Relaxed structures from a DFT study of Mg on Zn's site next to interstitial F in InGaZnO4 (P2/m)

They can include metastable forms and reference structures, such as a clean host or a free molecule. Learned potentials proposed many of the starting structures, and made any amorphous part.

A periodic cell (FGa24In24MgO96Zn23, charge +1, net moment 2 μB), relaxed in HSE06:
169
Lattice="-6.6269 -7.6318 8.5523 -6.6422 7.5823 -8.6074 -3.3892 -9.5682 -8.6349" pbc="T T T"
O -9.985 -1.967 -15.018
Ga -8.421 -2.956 -14.656
O -13.339 -5.777 -12.874
O -6.722 -5.765 -12.809
O -8.4 -2.948 -12.769
O -10.014 -0.092 -12.823
O -10.002 -5.752 -12.705
O -11.66 -2.91 -12.715
O -8.303 2.818 -12.652
In -11.687 -4.823 -11.718
In -10.038 -1.974 -11.661
In -6.694 -1.972 -11.66
In -8.354 0.871 -11.736
In -8.372 -4.835 -11.635
O -11.714 -6.757 -10.742
O -6.717 -3.884 -10.669
O -8.367 -1.029 -10.69
O -8.382 -6.738 -10.581
O -10.038 -3.877 -10.561
Zn -11.648 -6.683 -8.765
Ga -6.848 -9.502 -8.668
Zn -5.041 -6.726 -8.687
Zn -6.683 -3.888 -8.677
Zn -8.354 -1.087 -8.708
Ga -6.673 1.593 -8.744
Mg -3.432 -9.611 -8.582
Ga -8.396 -6.698 -8.627
Ga -10.035 -3.875 -8.615
Ga -5.004 -1.079 -8.603
F -6.567 5.609 -8.586
O -8.422 -4.831 -8.45
O -13.332 -7.69 -8.408
O -6.799 -7.654 -8.419
O -10.074 -2.002 -8.419
O -9.985 -7.634 -8.329
O -11.632 -4.787 -8.311
O -4.978 -4.792 -8.29
O -6.628 -1.947 -8.291
O -8.29 0.833 -8.281
O -6.731 3.34 -8.19
O -15.033 -6.769 -6.493
O -8.414 -6.709 -6.46
O -10.037 -3.89 -6.46
O -8.329 4.731 -6.488
O -6.831 -9.538 -6.357
O -3.402 -3.879 -6.426
O -5.035 -1.053 -6.418
O -11.692 -1.042 -6.445
O -6.705 1.848 -6.385
O -9.911 1.895 -6.361
O -4.915 4.761 -6.371
O -13.429 -9.645 -6.345
O -9.979 -9.523 -6.34
O -11.594 -6.675 -6.324
O -4.974 -6.68 -6.34
O -13.252 -3.839 -6.338
O -6.615 -3.842 -6.335
O -8.258 -0.995 -6.305
Ga -9.99 -7.65 -6.15
Ga -3.365 -7.65 -6.16
Ga -8.322 0.893 -6.177
Zn -11.639 -10.56 -6.103
Ga -8.38 -10.505 -6.136
Zn -5.127 -10.463 -6.101
Zn -13.316 -7.634 -6.136
Ga -11.638 -4.798 -6.148
Ga -4.998 -4.801 -6.119
Zn -9.991 -1.961 -6.062
Ga -6.641 -1.963 -6.141
Zn -4.97 0.894 -6.077
Zn -6.714 -7.62 -6.047
Zn -8.339 -4.794 -6.029
Zn -3.326 -1.953 -6.005
Zn -6.642 3.795 -6.026
O -8.389 -10.546 -4.195
O -13.291 -7.708 -4.152
O -9.982 -7.677 -4.208
O -11.642 -4.803 -4.2
O -4.999 -4.798 -4.174
O -13.297 -1.967 -4.184
O -6.64 -1.965 -4.198
O -8.304 0.917 -4.24
O -9.994 -13.399 -4.103
O -11.662 -10.534 -4.123
O -6.662 -7.621 -4.061
O -9.972 -1.953 -4.074
O -11.614 0.908 -4.095
O -4.978 0.943 -4.099
O -8.303 -4.785 -4.048
O -3.279 -1.926 -4.02
In -11.632 -6.743 -3.165
In -8.288 -1.001 -3.16
In -9.956 1.89 -3.174
In -11.671 -12.455 -3.114
In -8.359 -12.438 -3.098
In -10.008 -9.589 -3.092
In -6.701 -9.562 -3.118
In -8.329 -6.71 -3.053
In -5.014 -6.698 -3.064
In -13.285 -3.866 -3.094
In -9.97 -3.86 -3.052
In -11.643 -1.009 -3.095
In -4.99 -0.98 -3.09
In -6.644 1.879 -3.1
In -3.331 1.893 -3.082
In -6.648 -3.849 -3.046
In -3.331 -3.838 -3.024
In -1.664 -0.958 -2.979
O -11.711 -14.371 -2.122
O -6.712 -11.483 -2.108
O -8.361 -8.639 -2.088
O -10.025 -5.79 -2.079
O -3.35 -5.774 -2.062
O -5.008 -2.885 -2.055
O -6.681 -0.034 -2.104
O -8.323 -14.351 -1.99
O -10.017 -11.501 -1.984
O -11.661 -8.644 -1.994
O -5.029 -8.604 -1.958
O -13.293 -5.834 -2.048
O -11.626 -2.935 -2.031
O -9.921 -0.013 -2.047
O -3.375 0.015 -1.967
O -6.659 -5.744 -1.936
O -8.301 -2.86 -1.944
O -1.651 -2.899 -1.86
Ga -9.781 0.075 -0.209
Ga -8.36 -14.347 -0.05
Zn -6.69 -11.46 -0.124
Zn -8.32 -8.628 -0.105
Zn -9.963 -5.795 -0.103
Zn -3.327 -5.728 -0.079
Zn -4.986 -2.856 -0.069
Zn -6.628 0.016 -0.124
Ga -10.006 -11.514 -0.041
Ga -5.036 -8.605 -0.016
Ga -6.667 -5.755 0.003
Zn -11.469 -2.894 -0.046
Ga -8.275 -2.884 -0.011
Ga -1.716 -2.747 0.071
O -9.951 -15.275 0.247
O -8.389 -12.469 0.155
O -10.024 -9.64 0.153
O -11.671 -6.842 0.181
O -5.051 -6.728 0.197
O -6.687 -3.869 0.193
O -8.311 -0.979 0.224
O -6.62 -9.539 0.296
O -8.26 -6.696 0.29
O -9.847 -3.854 0.295
O -3.281 -3.784 0.322
O -4.986 -0.916 0.322
O -1.932 -0.848 0.26
O -11.244 -0.761 0.478
O -6.695 -5.764 2.142
O -8.325 -2.907 2.143
O -9.891 -5.727 2.243
O -8.252 -8.582 2.255
O -4.922 -2.815 2.26
Ga -3.304 -3.792 2.424
Zn -8.324 -12.41 2.516
Ga -6.645 -9.545 2.461
Ga -8.28 -6.704 2.461
Zn -4.991 -6.684 2.524
Ga -9.915 -3.846 2.452
Zn -6.616 -3.833 2.549
O -8.287 -6.708 4.404
In -6.631 -5.743 5.55
O -6.629 -7.641 6.582

A periodic cell (FGa24In24MgO96Zn23, net moment 1 μB), relaxed in HSE06:
169
Lattice="-6.6269 -7.6318 8.5523 -6.6422 7.5823 -8.6074 -3.3892 -9.5682 -8.6349" pbc="T T T"
O -9.964 -1.961 -15.019
O -13.342 -5.795 -12.856
O -6.712 -5.768 -12.818
O -8.37 -2.924 -12.832
O -10.018 -0.078 -12.83
O -10.004 -5.747 -12.729
O -11.662 -2.91 -12.726
O -8.307 2.822 -12.657
In -11.682 -4.823 -11.727
In -8.366 -4.812 -11.7
In -10.016 -1.977 -11.715
In -8.356 0.879 -11.726
O -11.696 -6.74 -10.737
O -6.726 -3.876 -10.686
O -8.365 -1.036 -10.705
O -8.385 -6.715 -10.598
O -10.023 -3.87 -10.586
Zn -11.657 -6.693 -8.754
Ga -13.244 -9.528 -8.687
Ga -6.854 -9.496 -8.673
Zn -5.038 -6.733 -8.683
Zn -6.688 -3.883 -8.701
Zn -8.355 -1.09 -8.725
Ga -6.677 1.592 -8.735
Zn -9.969 1.844 -8.68
F -6.661 5.495 -8.685
Ga -15.005 -6.771 -8.647
Ga -8.403 -6.691 -8.649
Ga -10.033 -3.87 -8.641
Ga -5.012 -1.081 -8.606
Mg -6.66 7.485 -8.579
O -13.345 -7.674 -8.432
O -6.808 -7.647 -8.429
O -8.425 -4.826 -8.442
O -10.073 -2.005 -8.425
O -9.981 -7.631 -8.332
O -11.622 -4.784 -8.32
O -4.986 -4.79 -8.294
O -6.633 -1.951 -8.288
O -8.293 0.823 -8.283
O -6.751 3.303 -8.112
O -15.029 -6.775 -6.489
O -8.413 -6.707 -6.455
O -10.039 -3.879 -6.45
O -8.356 4.735 -6.487
O -13.306 -9.58 -6.373
O -6.826 -9.535 -6.353
O -3.405 -3.884 -6.428
O -5.044 -1.053 -6.417
O -11.69 -1.039 -6.447
O -9.915 1.89 -6.364
O -4.889 4.795 -6.377
O -9.963 -9.519 -6.339
O -11.584 -6.665 -6.33
O -4.976 -6.68 -6.349
O -13.248 -3.836 -6.341
O -6.617 -3.837 -6.326
O -8.266 -0.994 -6.306
O -6.716 1.834 -6.345
Ga -14.92 -10.503 -6.238
Ga -3.362 -7.658 -6.175
Ga -8.327 0.89 -6.152
Zn -11.644 -10.537 -6.074
Ga -8.373 -10.502 -6.129
Zn -5.103 -10.455 -6.116
Zn -13.298 -7.655 -6.107
Ga -9.988 -7.649 -6.146
Ga -11.632 -4.795 -6.144
Ga -5.004 -4.803 -6.124
Ga -6.652 -1.958 -6.13
Zn -4.977 0.898 -6.08
Zn -6.627 3.825 -6.056
Zn -6.717 -7.62 -6.048
Zn -8.343 -4.792 -6.042
Zn -9.992 -1.955 -6.042
Zn -3.331 -1.952 -6.019
O -8.38 -10.545 -4.186
O -9.982 -7.676 -4.2
O -11.645 -4.803 -4.199
O -5.005 -4.8 -4.179
O -13.296 -1.961 -4.181
O -6.658 -1.954 -4.189
O -8.319 0.913 -4.215
O -9.994 -13.401 -4.1
O -11.622 -10.548 -4.088
O -13.287 -7.663 -4.117
O -6.663 -7.621 -4.061
O -8.307 -4.789 -4.055
O -9.971 -1.937 -4.056
O -11.607 0.906 -4.072
O -4.976 0.947 -4.101
O -3.297 -1.92 -4.037
In -13.319 -9.6 -3.168
In -11.667 -12.455 -3.104
In -8.355 -12.441 -3.097
In -10 -9.588 -3.073
In -6.692 -9.564 -3.116
In -11.631 -6.734 -3.144
In -8.33 -6.709 -3.056
In -5.013 -6.702 -3.062
In -13.296 -3.857 -3.09
In -9.973 -3.858 -3.061
In -6.656 -3.847 -3.056
In -8.304 -0.988 -3.095
In -5 -0.975 -3.094
In -9.955 1.875 -3.104
In -6.645 1.888 -3.114
In -3.336 1.9 -3.083
In -3.343 -3.838 -3.037
In -11.632 -0.999 -3.037
In -1.678 -0.96 -2.998
O -11.715 -14.37 -2.12
O -6.705 -11.484 -2.106
O -8.353 -8.636 -2.08
O -10.02 -5.788 -2.074
O -3.355 -5.772 -2.06
O -11.63 -2.95 -2.052
O -5.018 -2.883 -2.062
O -6.666 -0.02 -2.097
O -8.339 -14.341 -1.984
O -10.003 -11.507 -1.968
O -11.662 -8.643 -1.989
O -5.017 -8.612 -1.97
O -13.298 -5.809 -2.032
O -9.918 -0.008 -1.977
O -3.381 0.018 -1.972
O -6.659 -5.744 -1.939
O -8.298 -2.878 -1.946
O -1.706 -2.904 -1.882
Zn -6.686 -11.464 -0.122
Zn -8.318 -8.625 -0.097
Zn -9.971 -5.78 -0.096
Zn -5.001 -2.852 -0.075
Zn -11.434 -2.785 -0.071
Zn -6.647 0.014 -0.111
Ga -10.004 -11.518 -0.033
Ga -5.032 -8.609 -0.027
Ga -6.664 -5.758 0.001
Ga -8.274 -2.885 -0.005
Ga -1.776 -2.744 0.063
O -9.955 -15.287 0.239
O -8.386 -12.47 0.169
O -10.026 -9.638 0.16
O -11.674 -6.845 0.183
O -5.053 -6.735 0.186
O -6.687 -3.875 0.196
O -8.313 -0.999 0.194
O -6.617 -9.538 0.29
O -8.261 -6.69 0.291
O -9.853 -3.844 0.285
O -3.311 -3.795 0.322
O -4.988 -0.917 0.32
O -11.392 -0.815 0.328
O -1.942 -0.841 0.264
O -6.689 -5.767 2.146
O -8.319 -2.901 2.146
O -9.895 -5.72 2.23
O -8.25 -8.58 2.251
O -4.923 -2.814 2.275
Ga -9.918 -3.831 2.436
Ga -3.31 -3.798 2.446
Zn -8.319 -12.421 2.512
Ga -6.639 -9.543 2.472
Ga -8.283 -6.697 2.454
Zn -4.989 -6.689 2.55
Zn -6.622 -3.83 2.552
O -8.298 -6.7 4.394
In -6.636 -5.744 5.55
O -6.665 -7.642 6.563

A periodic cell (FGa24In24MgO96Zn23, charge -1), relaxed in HSE06:
169
Lattice="-6.6269 -7.6318 8.5523 -6.6422 7.5823 -8.6074 -3.3892 -9.5682 -8.6349" pbc="T T T"
O -9.967 -1.939 -15.008
O -13.371 -5.824 -12.813
O -6.725 -5.782 -12.807
O -8.363 -2.921 -12.826
O -10.009 -0.078 -12.828
O -9.993 -5.787 -12.692
O -11.647 -2.931 -12.735
O -8.307 2.82 -12.646
In -11.682 -4.842 -11.74
In -8.365 -4.823 -11.698
In -10.017 -1.974 -11.719
In -6.696 -1.965 -11.67
In -8.344 0.883 -11.707
O -11.704 -6.746 -10.713
O -6.731 -3.871 -10.681
O -8.379 -1.031 -10.687
O -8.385 -6.715 -10.57
O -10.024 -3.868 -10.586
F -5.037 -8.642 -9.197
Ga -14.929 -6.707 -8.651
Zn -11.682 -6.719 -8.727
Zn -6.696 -3.868 -8.694
Zn -8.34 -1.02 -8.704
Ga -13.356 -9.614 -8.637
Ga -6.648 -9.554 -8.608
Mg -3.453 -9.546 -8.617
Ga -8.452 -6.686 -8.631
Zn -5.051 -6.715 -8.648
Ga -10.041 -3.857 -8.643
Ga -5.026 -1.021 -8.588
Ga -6.673 1.81 -8.591
Ga -8.338 4.592 -8.586
O -13.361 -7.723 -8.435
O -8.44 -4.816 -8.421
O -10.07 -1.983 -8.431
O -6.702 3.679 -8.379
O -10.012 -7.642 -8.309
O -6.936 -7.625 -8.297
O -11.624 -4.789 -8.328
O -4.981 -4.756 -8.293
O -6.635 -1.928 -8.291
O -8.283 0.907 -8.29
O -13.374 -9.624 -6.492
O -6.72 -9.588 -6.455
O -10.058 -3.867 -6.45
O -9.951 -9.538 -6.365
O -14.958 -6.726 -6.373
O -8.468 -6.687 -6.356
O -4.962 -6.66 -6.35
O -3.398 -3.864 -6.432
O -11.691 -1.036 -6.441
O -5.047 -1.031 -6.425
O -6.691 1.793 -6.428
O -11.611 -6.676 -6.338
O -13.237 -3.824 -6.347
O -6.622 -3.82 -6.333
O -8.265 -0.982 -6.326
O -9.921 1.843 -6.313
O -8.349 4.581 -6.34
O -4.926 4.762 -6.325
Ga -14.986 -10.545 -6.221
Ga -8.322 -10.516 -6.2
Ga -3.312 -7.612 -6.185
Zn -5.037 -10.59 -6.134
Zn -11.662 -10.541 -6.111
Zn -13.299 -7.691 -6.08
Ga -10.015 -7.659 -6.135
Zn -6.729 -7.628 -6.133
Ga -11.64 -4.803 -6.138
Ga -5.001 -4.788 -6.143
Zn -9.991 -1.945 -6.052
Ga -6.651 -1.944 -6.126
Ga -8.301 0.897 -6.123
Zn -8.355 -4.773 -6.045
Zn -3.332 -1.934 -6.022
Zn -4.978 0.904 -6.024
Zn -6.623 3.732 -6.039
O -8.355 -10.532 -4.243
O -10.025 -7.69 -4.19
O -11.642 -4.823 -4.195
O -5.012 -4.789 -4.196
O -13.301 -1.976 -4.197
O -6.658 -1.945 -4.18
O -8.303 0.902 -4.181
O -9.987 -13.401 -4.106
O -11.643 -10.527 -4.12
O -13.273 -7.691 -4.091
O -6.665 -7.639 -4.118
O -8.307 -4.772 -4.058
O -9.947 -1.942 -4.063
O -11.609 0.922 -4.06
O -3.301 -1.924 -4.043
O -4.961 0.944 -4.049
In -11.671 -12.435 -3.143
In -8.355 -12.433 -3.114
In -9.996 -9.585 -3.1
In -6.682 -9.567 -3.148
In -11.649 -6.733 -3.074
In -8.332 -6.716 -3.112
In -5.017 -6.708 -3.114
In -13.293 -3.878 -3.085
In -9.978 -3.862 -3.06
In -6.657 -3.85 -3.054
In -3.345 -3.841 -3.056
In -11.615 -1.014 -3.077
In -8.304 -0.993 -3.051
In -4.995 -0.99 -3.059
In -9.96 1.856 -3.068
In -6.639 1.87 -3.059
In -1.668 -0.969 -2.978
In -3.322 1.884 -2.996
O -11.712 -14.276 -2.132
O -6.702 -11.474 -2.121
O -8.343 -8.635 -2.11
O -9.997 -5.788 -2.081
O -3.376 -5.777 -2.083
O -11.647 -2.943 -2.071
O -5.017 -2.912 -2.051
O -6.667 -0.042 -2.051
O -8.339 -14.322 -1.976
O -9.993 -11.478 -1.987
O -11.652 -8.652 -1.972
O -5.025 -8.61 -1.987
O -13.305 -5.799 -1.98
O -6.661 -5.761 -1.965
O -8.308 -2.894 -1.938
O -1.681 -2.911 -1.92
O -3.406 -0.067 -1.94
O -9.941 -0.038 -1.943
Zn -6.667 -11.438 -0.136
Zn -8.324 -8.609 -0.124
Zn -9.968 -5.768 -0.095
Zn -3.354 -5.785 -0.099
Zn -11.63 -2.9 -0.087
Zn -4.972 -2.872 -0.061
Zn -6.612 -0.017 -0.063
Ga -10 -11.486 -0.042
Ga -5.037 -8.607 -0.044
Ga -6.676 -5.759 -0.022
Ga -8.313 -2.902 0.003
O -8.365 -12.42 0.169
O -10.033 -9.605 0.163
O -11.682 -6.773 0.161
O -5.074 -6.74 0.181
O -6.702 -3.88 0.192
O -8.346 -1.019 0.204
O -6.624 -9.52 0.284
O -8.266 -6.683 0.281
O -3.305 -3.874 0.328
O -9.913 -3.829 0.296
O -1.74 -1.207 0.34
O -11.572 -0.958 0.279
O -4.905 -0.935 0.335
O -9.813 -15.171 0.352
O -6.697 -5.774 2.155
O -9.892 -5.729 2.249
O -8.335 -2.918 2.156
O -8.249 -8.564 2.259
O -4.911 -2.848 2.266
Ga -9.939 -3.841 2.448
Zn -8.308 -12.387 2.528
Ga -6.641 -9.536 2.476
Ga -8.285 -6.692 2.488
Ga -3.322 -3.858 2.49
Zn -6.625 -3.838 2.55
Zn -5.001 -6.694 2.569
O -8.297 -6.699 4.438
In -6.641 -5.744 5.594
O -6.583 -7.708 6.533
